tetragonal Hf₄Pd (space group I4/mmm), (110) surface plane, film thickness 6.8 Å / BLYP / vacuum work function 3.02 eV
hexagonal B₃Ir (space group P-6m2), (11-20) surface plane, film thickness 7.3 Å / r2SCAN+D3(BJ)+SOC / vacuum work function 5.48 eV
tetragonal CaGe₂MnRu (space group I-4m2), (100) surface plane, film thickness 6.0 Å / HSE / vacuum work function 4.02 eV
cubic AsRhSr (space group P2₁3), (001) surface plane, film thickness 13.0 Å / r2SCAN+SOC / vacuum work function 3.36 eV
tetragonal Ag₅Mg₄Sn (space group P4/mmm), (110) surface plane, film thickness 9.6 Å / r²SCAN / vacuum work function 4.10 eV
PtV₈, (101)-oriented film, roughly 11 Å in thickness, a {310} face of the cubic parent, outermost vanadium substituted with chromium / r²SCAN (remark: doubtful) / vacuum work function 3.73 eV
orthorhombic Ga₅Ge (space group Cmmm), (010) surface plane, film thickness 11.9 Å / GGA-PBEsol / vacuum work function 4.28 eV
cubic CrIr₃ (space group Pm-3m), (311) surface plane, film thickness 6.8 Å / r²SCAN / vacuum work function 4.78 eV
AuGaZr, (110)-oriented film, approximately 13 Å thick, with Al on the outermost Ga sites / LDA / vacuum work function 3.75 eV
tetragonal TiV₃ (space group P4/nmm), (100) surface plane, film thickness 8.9 Å / r2SCAN+rVV10 / vacuum work function 3.65 eV
Au2Al, (110) film, about 8 Å thick / HSE (remark: doubtful) / vacuum work function 4.64 eV
rhombohedral CoMo₂NiSi₂ (space group R3m), (11-20) surface plane, film thickness 7.7 Å / r2SCAN+rVV10 / vacuum work function 4.75 eV
V2RhPt3 (space group Pmm2), (110) surface, 6.6 Å film / HSE / vacuum work function 5.11 eV
hexagonal AlRuZr (space group P-62m), (10-10) surface plane, film thickness 14.7 Å / MS-B86bl / vacuum work function 3.77 eV
BaNiGa2 (space group Cmcm), (001) surface, 3.5 Å film / r²SCAN / vacuum work function 3.23 eV
orthorhombic Sc₃Se₂Si (space group Immm), (001) surface plane, film thickness 11.5 Å / GGA-PBEsol / vacuum work function 3.20 eV
rutile O₂W, (101) surface plane, film thickness 4.7 Å / r²SCAN / vacuum work function 3.86 eV [measured: O2W (P21/c): work function = 4.95 eV]
B2 BeCu, (110) surface plane, film thickness 3.8 Å / GGA-PBEsol / vacuum work function 5.00 eV
orthorhombic Co₂N (space group Pnnm), (100) surface plane, film thickness 4.2 Å / TASK (remark: doubtful) / vacuum work function 3.76 eV
hexagonal AsCa (space group P-62m), (10-10) surface plane, film thickness 18.0 Å / BEEF-vdW / vacuum work function 3.37 eV
MoAs2 (space group C2/m), (010) surface, 6.6 Å film / GGA-PBEsol / vacuum work function 4.63 eV
orthorhombic CoNbP (space group Pnma), (100) surface plane, film thickness 6.1 Å / r²SCAN / vacuum work function 4.68 eV
HfGaAl (space group P4/nmm), (001) surface, 14.0 Å film / optB88-vdW / vacuum work function 4.31 eV
orthorhombic MgSnSr (space group Pnma), (010) surface plane, film thickness 4.9 Å / r²SCAN / vacuum work function 2.85 eV
Ti2W (space group I4/mmm), (110) surface, 9.0 Å film / r2SCAN+SOC / vacuum work function 4.62 eV
rhombohedral C₄TiVZr₂ (space group R3m), (11-20) surface plane, film thickness 7.9 Å / HSE / vacuum work function 3.51 eV
orthorhombic Ag₃CaSr (space group Cmcm), (001) surface plane, film thickness 9.3 Å / v2-sregTM / vacuum work function 3.29 eV
tetragonal LaPd₂Sb₂ (space group P4/nmm), (100) surface plane, film thickness 7.0 Å / GGA-PBEsol / vacuum work function 4.15 eV
BaPtZn3 (space group Cmc21), (010) surface, 12.0 Å film / r²SCAN / vacuum work function 2.85 eV
hexagonal RhYZn (space group P-62m), (10-10) surface plane, film thickness 18.3 Å / GGA-PBEsol / vacuum work function 3.14 eV
cubic CeO (space group Fm-3m), (001) surface plane, film thickness 7.4 Å / r2SCAN+D3(BJ) / vacuum work function 2.35 eV
tetragonal GaHfSc₂ (space group P4/mmm), (110) surface plane, film thickness 9.0 Å / MS-PBEl / vacuum work function 3.55 eV